Computed values

cyclo[CCHCHCHCHCH] adsorbed on Ru/Si-terminated CsCl-type RuSi(110) precovered with 12.3 Si per nm² (slab cell with a surface area of 0.97 nm²) was studied in rev-vdW-DF2 (remark: this method missed its lab check on clean surfaces; the surface itself rearranges), where its formation energy (against CH4(g) and H2(g)) equals 6.19 eV and its change in adsorption energy from the clean surface (positive if weaker) equals -0.02 eV.

An O atom (bonded to 4 In; 3.02 Å from the defect) at interstitial H (charge -1; as a hydroxyl; nearest metals Zn at 2.5 Å, Zn at 2.6 Å, Zn at 2.6 Å, Ga at 2.7 Å and In at 2.7 Å) in a-InGaZnO (In:Ga:Zn = 2:1:3) was studied in HSE06 on r²SCAN geometries (remark: such values missed their lab check; a learned potential made the glass; it may ionize in a larger cell; metals trap two of the electrons, and in HSE06 such forms are almost never as stable as charge +1; the sign means little, as η is near 1), where its quadrupole coupling C_Q of ¹⁷O equals -1.90 MHz.

Within RPBE//rev-vdW-DF2, Sc(Me-amd)Cp2 adsorbed on Al/Sc-terminated Al3Sc(111) precovered with 15.3 Al per nm² (2.03 nm² cell, Me-amd: N,N'-dimethylacetamidinate) (remark: the same calculation in rev-vdW-DF2 missed its lab check on clean surfaces; the surface itself rearranges; the layer rearranges into a higher form than its reference, and a lower one may exist; the clean surface was searched harder than the layer) is found to have a change in adsorption energy from the clean surface (positive if weaker) of 0.18 eV.

Within r²SCAN+rVV10 on rev-vdW-DF2 geometries, an ordered monolayer of the phosphonic acid C18H39O3P (R-PO(OH)2 → RPO3H* + ½ H2, R = octadecyl) on clean Co(0001) (surface density 3.81 molecules per nm², 1 in each cell) (remark: not checked against measurements) is found to have a reaction energy per molecule (from the uncoated surface and the gas, negative if favourable) of -3.31 eV and a work function of the uncoated surface of 5.12 eV.

Within r²SCAN+rVV10, the band of the symmetric N-C stretch of CH3 bonded to N (one mode per cell) at the reacting site before the step NMe2* + H* → HNMe2 (earlier: HNMe2 dissociates at a bond to H) on clean Ru(0001) (1.0 nm² per periodic cell) is found to have a mean length of the stretching bonds of 1.463 Å and a Cartesian force constant between the bond's two atoms (along the bond) of 18.4 eV/Å².

Within HSE, Ba on Hf's site in monoclinic HfO2 (space group P21/c) (charge -1, spin 1/2, about C1 symmetry, nucleus: O with 2 Hf at 2.00 to 2.06 Å, 1 O at 2.04 Å and 1 Ba at 2.45 Å, 2.04 Å from the atom with the most spin) (remark: this charge is never the stable one) is found to have an isotropic ¹⁷O hyperfine coupling a of -65.6 MHz, an axial ¹⁷O hyperfine coupling b (A∥ = a + 2b) of -73.2 MHz, a quadrupole coupling eQVzz/h of ¹⁷O of -6.46 MHz, a field-gradient asymmetry η of 0.36, a net spin on the atom (in its Voronoi cell) of 0.432 electrons and a net s spin on the atom (in its PAW sphere) of 0.011 electrons.

Within detailed balance with unit sticking on r²SCAN+rVV10//rev-vdW-DF2, Al(C2H5)2(dmap) adsorbed on Al/Cu-terminated η2-CuAl(001) (axes b < c < a) (dmap: 1-dimethylamino-2-propoxide) (remark: the same calculation in rev-vdW-DF2 missed its lab check on binding energies) is found to have a log10 of the desorption rate constant in s⁻¹ (200 °C) of -5.4, a log10 of the desorption rate constant in s⁻¹ (300 °C) of -1.1 and a log10 of the desorption rate constant in s⁻¹ (400 °C) of 1.8.

Within r²SCAN molecular dynamics, one impact of a neutral 35 eV Ar atom on amorphous SiO2 with 4.1 Si-CH3 per nm² (incident along the normal, on a line that passes 0.98 Å from H 1.2 Å above the top and 1.54 Å from H 1.4 Å above the top, slab at 0 K) (remark: not checked against measurements; one trajectory, not a mean; a learned potential made the glass) is found to have an exit angle of the reflected Ar (from the normal) of 25 degrees and a scattering angle of the reflected Ar (from its incident direction) of 155 degrees.

The etch step (*C)3Si• + CF4(g) → (*C)3SiF + CF3(g) (the dangling bond taking F from CF4) on (0001) face of 4H-SiC with one hydrogen atom bonded to every surface silicon atom (A$_{cell}$ = 0.98 nm²) was studied in HSE06-D3(BJ)//r²SCAN+rVV10 (remark: on the hexagonally stacked one of this polytype's two terraces), where its calculated gap of the thin slab with its surface states (before the step) equals 2.21 eV, its highest occupied level of the slab (before the step, relative to vacuum) equals -5.63 eV, its lowest unoccupied level of the slab (before the step, relative to vacuum) equals -3.42 eV, its calculated gap of the thin slab with its surface states (at the transition state) equals 1.16 eV, its calculated gap of the thin slab with its surface states (after the step, with any gaseous product gone) equals 3.42 eV and its highest occupied level of the slab (after the step, with any gaseous product gone, relative to vacuum) equals -6.71 eV.

Within r²SCAN, an O atom (bonded to 1 In and 2 Ga; 2.99 Å from the defect) at an O vacancy holding one H (charge +1; as H on metal; the missing O was bonded to 1 In and 2 Ga; nearest metals Ga at 1.6 Å, In at 2.5 Å, Ga at 2.8 Å, Ga at 2.8 Å and In at 3.2 Å) in a-InGaZnO (In:Ga:Zn = 2:3:1) (remark: not checked against measurements; a learned potential made the glass; includes a lasting rearrangement of the glass; without the cell's charged background, about 0.2 eV higher per unit of positive charge; with the core hole its sign may differ) is found to have an initial-state O 1s binding-energy shift (relative to its element's mean in the defect-free film) of 0.23 eV and an initial-state O 1s binding-energy shift (relative to the same atom without the defect) of 0.27 eV.

Within r²SCAN with semicore states, an O atom (bonded to 2 Ga and 1 Zn at 1.80 to 2.00 Å) in melt-quenched amorphous InGaZnO$_{4}$ (quench rate 3 K/ps) (non-defective cell, melt-quench realization 6) (remark: such values missed their lab check; a learned potential made the glass) is found to have a quadrupole coupling C_Q of ¹⁷O of 5.40 MHz.

Within r²SCAN+rVV10, the band of the twist of CH2 bonded to two C (mixed with the twist of CH2 bonded to C and Si; one mode per cell) at the reacting site after the step Si-H* + Si(nPr)Cl3 → Si-Si(nPr)Cl2* + HCl on Si(100)-(2×1):H with one H bonded to each Si of every dimer (1.2 nm² per periodic cell) (remark: not checked against measurements; the product may have lower forms) is found to have an infrared intensity (per cell, field normal to the surface) of 0.3 km/mol.

Hf on Al's site next to N on O's site in α-Al2O3 (space group R-3c) (charge -1, spin 1/2, about C1 symmetry, nucleus: O with 3 Al at 1.79 to 1.99 Å and 1 Hf at 2.08 Å, 2.08 Å from the atom with the most spin) was studied in HSE (remark: the sign means little, as η is near 1), where its quadrupole coupling eQVzz/h of ¹⁷O equals -2.43 MHz and its field-gradient asymmetry η equals 0.90.

The reaction In-O + H2S → In-SH + H-O of one molecule with one In-O bond in non-crystalline In$_{2}$O$_{3}$ (at one 2.36 Å bond chosen for a low-lying TS, where the attacked In has 6 O neighbors and the leaving O has 4 In, at 93°, 93° and 134° to the bond) was studied in PBE0-D3(BJ) on r²SCAN+rVV10 geometries (remark: the same calculation in r2SCAN+rVV10 missed its lab check on reaction energies; a learned potential made the glass; other bonds change too; the search is unsure in glasses with a metal; the molecule falls apart with no barrier), where its reaction energy (from the free gas and the empty glass, negative if favourable) equals 1.29 eV.

S substituting for Co at the coincidence interface of Si-terminated CoSi$_{2}$(111) with Ru(0001) (most compressed Co site, 0.86 nm² per solute atom, 7:13 surface-cell supercell match, 5.2° in-plane twist, strain of 2% and 2% applied to Ru) was studied in r²SCAN (remark: not checked against measurements; an idealized interface, with no sites tried inside the Ru), where its segregation energy from a substitutional site in bulk CoSi2 (negative if bound) equals 0.35 eV.

A Ga atom (bonded to 4 O; 3.74 Å from the defect) at interstitial H (charge -1; as H on metal; nearest metals Zn at 1.7 Å, Ga at 1.8 Å, Ga at 2.7 Å, Zn at 2.8 Å and Zn at 3.0 Å) in amorphous Ga-Zn-O with Ga:Zn = 1:2 was studied in r²SCAN (remark: such values missed their lab check; a learned potential made the glass; usually not the lowest form at this charge; includes a lasting rearrangement of the glass; the sign means little, as η is near 1), where its quadrupole coupling C_Q of ⁷¹Ga equals 14.3 MHz and its field-gradient asymmetry η equals 0.90.